Calculated properties

Formula  System  Theory  Remark  Quadrupole coupling C_Q of ¹¹⁵In [MHz]  Field-gradient asymmetry η
amorphous In-Ga-Zn-O (In:Ga:Zn = 2:3:1)  In atom (bonded to 5 O; to 4 O without the defect; 2.53 Å from the defect) at interstitial H (charge -1; as a hydroxyl; nearest metals Zn at 2.4 Å, In at 2.5 Å, In at 2.5 Å, In at 2.6 Å and In at 2.9 Å)  r²SCAN  such values missed their lab check, which had only other elements; a learned potential made the glass; metals trap two of the electrons, and in HSE06 such forms are almost never as stable as charge +1; includes a lasting rearrangement of the glass  252  0.54